Calculated properties

r2SCAN shifted to the HSE06 gap gives alpha-Gd2S3 a refractive index at 589 nm for light polarized along a of 2.92, a RI at 589 nm (along b) of 2.93 and a n (E ∥ c, λ = 589 nm) of 2.96. r2SCAN shifted to the HSE06 gap predicts that trigonal VNbSrO6 in P3 has an ordinary refractive index at 589 nm of 2.27 and a n (E ∥ c, λ = 589 nm) of 1.96. r2SCAN shifted to the HSE06 gap gives monoclinic ScAuS2 in C2/m an index of refraction at 589 nm for light polarized 9° from the c-axis of 2.68, a RI at 589 nm (along b) of 3.08 and an index of refraction at 589 nm approximately perpendicular to the bc-plane of 3.26. r2SCAN+rVV10 shifted to the HSE06 gap predicts that rhombohedral NpCsTe2 in R-3m has an ordinary refractive index at 589 nm of 3.22 and a n (E ∥ c, λ = 589 nm) of 2.54. r2SCAN+rVV10 shifted to the HSE06 gap predicts that rhombohedral ZrBi3K3S8 in R-3m has an ordinary refractive index at 589 nm of 3.17 and a n (E ∥ c, λ = 589 nm) of 2.55. r2SCAN+rVV10 shifted to the HSE06 gap predicts that monoclinic GeH2At2 in C2/m has a n (E ∥ c, λ = 589 nm) of 2.81, a refractive index at 589 nm for light polarized along a of 3.25 and a RI at 589 nm (along b) of 3.25. r2SCAN+rVV10 shifted to the HSE06 gap predicts that orthorhombic LuSeI in Pmmn has a refractive index at 589 nm for light polarized along a of 2.48, a RI at 589 nm (along b) of 2.48 and a n (E ∥ c, λ = 589 nm) of 2.34. r2SCAN+U+rVV10 shifted to the HSE06 gap predicts that monoclinic WTl2RbCl8 in P2/m has an index of refraction at 589 nm for light polarized 47° from the c-axis of 1.76, a RI at 589 nm (along b) of 1.92 and an index of refraction at 26° to the a-axis for a wavelength of 589 nm of 2.07. r2SCAN+rVV10 shifted to the HSE06 gap predicts that monoclinic Bi2KCs3O5 in Cm has an index of refraction at 10° to the a-axis for a wavelength of 589 nm of 1.86, a refractive index approximately perpendicular to (001) at a wavelength of 589 nm of 1.94 and a RI at 589 nm (along b) of 1.94. r2SCAN+U shifted to the HSE06 gap predicts that triclinic CrIn2F6 in P-1 has an index of refraction at 589 nm for light polarized 47° from the c-axis of 1.65, an index of refraction at 33° to the a-axis for a wavelength of 589 nm of 1.76 and a principal refractive index at 589 nm (34° from b) of 1.82. r2SCAN shifted to the HSE06 gap predicts that orthorhombic RhLaSe3 in Pnma has a refractive index at 589 nm for light polarized along a of 3.81, a RI at 589 nm (along b) of 3.68 and a n (E ∥ c, λ = 589 nm) of 3.42. r2SCAN shifted to the HSE06 gap gives hexagonal SrRbBO3 in P63/mmc an ordinary refractive index at 589 nm of 1.67 and a n (E ∥ c, λ = 589 nm) of 1.65. r2SCAN+U shifted to the HSE06 gap predicts that monoclinic CoCaBaO4 in P21/m has a refractive index at 589 nm nearly normal to the ac plane of 2.00, an index of refraction at 589 nm for light polarized 25° from the c-axis of 2.06 and an index of refraction at 43° to the a-axis for a wavelength of 589 nm of 2.11. r2SCAN shifted to the HSE06 gap predicts that rhombohedral GdScB2O6 in R-3 has an ordinary refractive index at 589 nm of 1.83 and a n (E ∥ c, λ = 589 nm) of 1.77. r2SCAN+U shifted to the HSE06 gap gives orthorhombic VCaO3 in Pnma a refractive index at 589 nm for light polarized along a of 3.19, a RI at 589 nm (along b) of 2.51 and a n (E ∥ c, λ = 589 nm) of 3.09. r2SCAN+rVV10 shifted to the HSE06 gap gives monoclinic UHg2Cs2Br6 in C2/m an index of refraction at 589 nm for light polarized 8° from the c-axis of 1.91, an index of refraction at 589 nm approximately perpendicular to the bc-plane of 1.94 and a RI at 589 nm (along b) of 1.97. r2SCAN+U shifted to the HSE06 gap gives orthorhombic Cr2YLuO8 in F222 a refractive index at 589 nm for light polarized along a of 2.65, a RI at 589 nm (along b) of 2.58 and a n (E ∥ c, λ = 589 nm) of 2.56. r2SCAN+rVV10 shifted to the HSE06 gap gives monoclinic ZrCuRbSe3 in P21/m an index of refraction at 28° to the a-axis for a wavelength of 589 nm of 2.69, a RI at 589 nm (along b) of 3.39 and an index of refraction at 589 nm for light polarized 51° from the c-axis of 3.41. r2SCAN+rVV10 shifted to the HSE06 gap gives triclinic C3H20Cl2N2O5Pt in P-1 an index of refraction at 52° to the a-axis for a wavelength of 589 nm of 1.66, an index of refraction at 589 nm for light polarized 39° from the c-axis of 1.68 and an index of refraction at 38° to the a-axis for a wavelength of 589 nm of 1.75. r2SCAN shifted to the HSE06 gap with spin–orbit coupling predicts that PbGa2I6 in R3 has an ordinary refractive index at 589 nm of 2.57 and a n (E ∥ c, λ = 589 nm) of 2.58. r2SCAN+U shifted to the HSE06 gap predicts that rhombohedral MnBi2CaO6 in R3 has an ordinary refractive index at 589 nm of 2.61 and a n (E ∥ c, λ = 589 nm) of 2.52. r2SCAN+U+rVV10 shifted to the HSE06 gap predicts that trigonal V3TeCl7 in P3m1 has an ordinary refractive index at 589 nm of 2.71 and a n (E ∥ c, λ = 589 nm) of 2.31. r2SCAN+U shifted to the HSE06 gap predicts that monoclinic Cr5RbO8 in C2/m has an index of refraction at 27° to the a-axis for a wavelength of 589 nm of 2.09, an index of refraction at 589 nm for light polarized 43° from the c-axis of 2.13 and a RI at 589 nm (along b) of 2.21. r2SCAN+U+rVV10 shifted to the HSE06 gap predicts that monoclinic Al2FeI8 in C2/m has a RI at 589 nm (along b) of 2.04, an index of refraction at 35° to the a-axis for a wavelength of 589 nm of 2.13 and an index of refraction at 589 nm for light polarized 38° from the c-axis of 2.15. r2SCAN shifted to the HSE06 gap gives trigonal RhNa2RbH6 in P-3m1 an ordinary refractive index at 589 nm of 1.74 and a n (E ∥ c, λ = 589 nm) of 1.76. r2SCAN+rVV10 shifted to the HSE06 gap predicts that monoclinic IrH7F12 in C2/m has an index of refraction at 589 nm for light polarized 31° from the c-axis of 1.52, a principal refractive index at 589 nm (18° from b) of 1.54 and an index of refraction at 45° to the a-axis for a wavelength of 589 nm of 1.58. r2SCAN+U shifted to the HSE06 gap gives tetragonal AlFeSrO4 in I-4 an ordinary refractive index at 589 nm of 1.80 and a n (E ∥ c, λ = 589 nm) of 1.73. r2SCAN+rVV10 shifted to the HSE06 gap gives monoclinic NdLa2K3Te6 in C2/m a RI (λ = 589 nm, ⊥ ab plane) of 2.57, a RI at 589 nm (along b) of 2.85 and a refractive index at 589 nm for light polarized along a of 2.86. r2SCAN+rVV10 shifted to the HSE06 gap predicts that orthorhombic CuLaBaTe2S in Cmcm has a refractive index at 589 nm for light polarized along a of 3.11, a RI at 589 nm (along b) of 3.20 and a n (E ∥ c, λ = 589 nm) of 3.05. r2SCAN shifted to the HSE06 gap predicts that rhombohedral Cr2ZnBaO8 in R-3 has an ordinary refractive index at 589 nm of 2.25 and a n (E ∥ c, λ = 589 nm) of 2.18. r2SCAN+U shifted to the HSE06 gap gives NaTiO2 in C2/m a refractive index approximately perpendicular to (001) at a wavelength of 589 nm of 1.90, an index of refraction at 8° to the a-axis for a wavelength of 589 nm of 2.14 and a RI at 589 nm (along b) of 2.27. r2SCAN+rVV10 shifted to the HSE06 gap gives PdPuCl6 in C2/m a RI at 589 nm (along b) of 2.11, an index of refraction at 589 nm for light polarized 56° from the c-axis of 2.24 and an index of refraction at 34° to the a-axis for a wavelength of 589 nm of 4.37.